Calculated properties

With HSE, we obtain for V_Se⁰ (site 2 of 2) in Cd₅Se₃Te₂ (I4̄m2, No. 119) (30 atoms per supercell, pure elements as reference) (remark: doubtful: it includes the strain energy of another functional's geometry) an energy of formation of 2.78 eV.

Calculations on a neutral As vacancy in U2AsN2 (P-3m1) (30-atom cell, from the pure elements) with r²SCAN yield an energy of formation of 2.71 eV.

With LDA, we obtain for a neutral Ga-on-Al antisite (site 1 of 4) in InGa3Al4P8 (R3m) (48-atom cell, from the pure elements) (remark: doubtful: it includes the strain energy of another functional's geometry) an energy of formation of 0.45 eV.

Calculations on a neutral Ir vacancy in Zr3IrN (Cmcm) (30-atom cell, from the pure elements) with HSE (remark: doubtful: it includes the strain energy of another functional's geometry) yield an energy of formation of 3.37 eV.

Calculations on V_C⁰ (site 2 of 6) in Ta₃NbTi₂C₆ (P3m1, No. 156) (48 atoms per supercell, pure elements as reference) with r2SCAN+SOC (remark: doubtful: it includes the strain energy of another functional's geometry) yield an energy of formation of 0.82 eV.

Calculations on Zr_Hf⁰ (site 3 of 3) in Hf₅ZrRu₆ (Cmmm, No. 65) (36 atoms per supercell, pure elements as reference) with BEEF-vdW (remark: doubtful: it includes the strain energy of another functional's geometry) yield an energy of formation of 0.31 eV.

Calculations on a neutral In vacancy in In2GaAl3Sb6 (P1) (36-atom cell, from the pure elements) with r²SCAN (remark: doubtful) yield an energy of formation of 2.92 eV.

With HSE, we obtain for a neutral Y-on-Po antisite in YPo (Fm-3m) (32-atom cell, Y-rich) (remark: doubtful: it includes the strain energy of another functional's geometry) an energy of formation of 2.65 eV.

Calculations on Lu_La⁰ (site 2 of 2) in La₂YLu₃O₉ (P3m1, No. 156) (60 atoms per supercell, pure elements as reference) with PET-OMat-S (machine-learned potential) yield an energy of formation of -1.12 eV.

Calculations on a neutral Ba vacancy in Ba2Rh (P-3m1) (27-atom cell, Ba-rich) with GGA-PBEsol (remark: doubtful: two programs disagree under PBEsol) yield an energy of formation of 2.09 eV.

Calculations on Bᵢ⁰ in Hf₂Ta₃VC₆ (C2/m, No. 12) (36 atoms per supercell, pure elements as reference) with GGA-PBEsol yield an energy of formation of 2.24 eV.

Calculations on a neutral Cr-on-Al antisite in Ti4CrAlN2 (P-6m2) (32-atom cell, from the pure elements) with LDA (remark: doubtful: it includes the strain energy of another functional's geometry) yield an energy of formation of 2.25 eV.

Calculations on Cᵢ⁰ in Hf₄C₃O (Cmmm, No. 65) (32 atoms per supercell, pure elements as reference) with HSE (remark: doubtful: it includes the strain energy of another functional's geometry) yield an energy of formation of 3.82 eV.

With MACE-MPA-0 (machine-learned potential), we obtain for Ge_Ni⁰ (next to 1 Ge, 4 Ni and 5 Si) in Ni₃GeSi₂ (P2₁/m, No. 11) (24 atoms per supercell, pure elements as reference) an energy of formation of 2.72 eV.

Calculations on V_Si⁰ (site 2 of 3) in SnSi₉ (I4̄, No. 82) (30-atom supercell, Sn-rich conditions) with TPSS (remark: doubtful: it includes the strain energy of another functional's geometry) yield an energy of formation of 2.86 eV.

Calculations on Sc_Hf⁰ (8-fold site) in ScHf₂NbO₈ (I4̄, No. 82) (24 atoms per supercell, pure elements as reference) with MACE-MPA-0 (machine-learned potential) yield an energy of formation of 2.27 eV.

Calculations on V_Ga⁰ (site 3 of 6) in Ga₆AlSb₇ (P1, No. 1) (28 atoms per supercell, pure elements as reference) with OFR2 (remark: doubtful: it includes the strain energy of another functional's geometry) yield an energy of formation of 2.45 eV.

With LDA, we obtain for V_Se⁰ in Cd₂ZnS₂Se (P3m1, No. 156) (24 atoms per supercell, pure elements as reference) (remark: doubtful: it includes the strain energy of another functional's geometry) an energy of formation of 2.59 eV.

Calculations on V_Ta⁰ (site 2 of 3) in TaMoC₂ (P6̄, No. 174) (36 atoms per supercell, pure elements as reference) with HSE (remark: doubtful: it includes the strain energy of another functional's geometry) yield an energy of formation of 8.19 eV.

With HSE, we obtain for N_S⁰ in Sc₂NS (P6₃/mmc, No. 194) (32 atoms per supercell, pure elements as reference) (remark: doubtful: it includes the strain energy of another functional's geometry) an energy of formation of 1.76 eV.

Calculations on V_Ca⁰ (site 1 of 2) in Ba₅Sr₄Ca₄ (P1̄, No. 2) (26 atoms per supercell, pure elements as reference) with r²SCAN yield an energy of formation of 0.81 eV.

With HSE, we obtain for V_Te⁰ (4-fold site) in CsLaCdTe₃ (Cmcm, No. 63) (36 atoms per supercell, pure elements as reference) (remark: doubtful: it includes the strain energy of another functional's geometry) an energy of formation of 2.81 eV.

Calculations on a neutral W-on-Ta antisite in TaW2Mo4 (I4mm) (35-atom cell, from the pure elements) with r2SCAN+SOC yield an energy of formation of 0.50 eV.

Calculations on V_O⁰ (site 1 of 3) in alpha-Sr₂CuB₂O₆ (44 atoms per supercell, pure elements as reference) with HSE (remark: doubtful: it includes the strain energy of another functional's geometry) yield an energy of formation of 4.48 eV.

Calculations on V_Ca⁰ in Ca₃Mg₄ (P6₃/m, No. 176) (28-atom supercell, Mg-rich conditions) with AM05 (remark: doubtful: it includes the strain energy of another functional's geometry) yield an energy of formation of 0.97 eV.

With PBEsol+D3, we obtain for V_S⁰ in Hg₃ZnS₄ (P4̄3m, No. 215) (32 atoms per supercell, pure elements as reference) (remark: doubtful: it includes the strain energy of another functional's geometry) an energy of formation of 2.48 eV.

With r²SCAN, we obtain for a neutral Cr vacancy in Nb3Cr (Fm-3m) (32-atom cell, Nb-rich) an energy of formation of 3.06 eV.

Calculations on Vac_N⁰ in Ta₂NbV₃N₆ (P6̄, No. 174) (36 atoms per supercell, pure elements as reference) with PET-MAD-S 1.6 (machine-learned potential) yield an energy of formation of 2.99 eV.

Calculations on V_Ta⁰ in Mg₃TaIr₄ (P4/mmm, No. 123) (32 atoms per supercell, pure elements as reference) with PET-OMat-S (machine-learned potential) yield an energy of formation of 5.21 eV.

Calculations on V_N⁰ (site 4 of 4) in HfZr₆N₇ (C2/m, No. 12) (28 atoms per supercell, pure elements as reference) with PET-OMAD-S (machine-learned potential) yield an energy of formation of 3.13 eV.

Calculations on Ru_Cu⁰ in RuNi₂Cu (P6̄m2, No. 187) (36 atoms per supercell, pure elements as reference) with r2SCAN+rVV10 yield an energy of formation of 0.72 eV.

With rVV10, we obtain for Sn_Te⁰ (site 7 of 8) in Sn₂BiSb₃Te₈ (Cm, No. 8) (42 atoms per supercell, pure elements as reference) an energy of formation of 1.29 eV.